Simulation summary

Ba1 Be2 P2 [I4/mmm] by PBEsol -> lowest zone-center optical phonon frequency (negative if imaginary) 108.6 1/cm
As1 In4 N2 P1 [R3m] by MACE-MPA-0 (machine-learned potential) -> lowest zone-center optical phonon frequency (negative if imaginary) 35.09 1/cm